At the LAK on r2SCAN geometries level, a Zn atom (with a share of the trapped electrons; neighbours O at 1.94 and 2.13 Å; H at 1.86 Å; nearest metal Ga at 2.46 Å; 1.75 Å from the defect) at an O vacancy holding one H (charge -1; as H on metal; the missing O was bonded to 1 In, 2 Ga and 1 Zn; nearest metals Zn at 1.8 Å, Ga at 2.2 Å, Ga at 2.4 Å, In at 2.5 Å and Ga at 2.9 Å) in InGaZnO4 in the amorphous state (remark: such values missed their lab check; a learned potential made the glass; it may ionize in a larger cell; metals trap two of the electrons, and in HSE06 such forms are almost never as stable as charge +1; includes a lasting rearrangement of the glass; the sign means little, as η is near 1) shows a ⁶⁷Zn C_Q of -20.8 MHz and an EFG asymmetry parameter η of 0.99.